{"compound": "IrZnIn2", "space_group": "P63/mmc", "method": "r2SCAN", "shear modulus G [GPa]": 47, "Young modulus [GPa]": 125}
{"compound": "PdMgBiRbO6", "space_group": "P312, No. 149", "method": "r2SCAN+rVV10", "shear modulus G [GPa]": 27, "Young modulus [GPa]": 68}
{"compound": "Pr5C2Cl9", "space_group": "P-1, No. 2", "method": "r2SCAN+rVV10", "shear modulus G [GPa]": 21, "Young modulus [GPa]": 54}
{"compound": "Ga2Au6Mg", "space_group": "P-62m, No. 189", "method": "PBE", "shear modulus G [GPa]": 18, "Young modulus [GPa]": 52}
{"compound": "Pt3Ce", "space_group": "Pm-3m, No. 221", "method": "r2SCAN", "shear modulus G [GPa]": 69, "Young modulus [GPa]": 185}
{"compound": "W3AlN6", "space_group": "C2/m, No. 12", "method": "r2SCAN", "shear modulus G [GPa]": 226, "Young modulus [GPa]": 550}
{"compound": "BaP2O3N2", "space_group": "Pmn21, No. 31", "method": "r2SCAN", "shear modulus G [GPa]": 41, "Young modulus [GPa]": 100}
{"compound": "CdK4As2", "space_group": "R-3m, No. 166", "method": "r2SCAN+rVV10", "shear modulus G [GPa]": 8, "Young modulus [GPa]": 21}
{"compound": "AuEuSi", "space_group": "I41md, No. 109", "method": "r2SCAN", "shear modulus G [GPa]": 36, "Young modulus [GPa]": 94}
{"compound": "V2TaN2", "space_group": "P63/mmc, No. 194", "method": "r2SCAN", "shear modulus G [GPa]": 151, "Young modulus [GPa]": 370}
{"compound": "InRhY", "space_group": "P-62m, No. 189", "method": "r2SCAN", "shear modulus G [GPa]": 32, "Young modulus [GPa]": 87}
{"compound": "AlNi5Si2", "space_group": "Pbam, No. 55", "method": "PBE", "shear modulus G [GPa]": 71.6, "Young modulus [GPa]": 191}